Computed values

compound & symmetry & theory & result \\
\hline
CaAgCl$_4$ & I4$_1$md & HSE06 & calculated minimum direct band gap 1.72 eV \\
Rh$_2$VSi & I4/mmm & r2SCAN & Rh 4d partial density of states at the Fermi level per eV per Rh atom 0.28; V 3d partial density of states at the Fermi level per eV per V atom 1.61; Si 3p partial density of states at the Fermi level per eV per Si atom 0.13 \\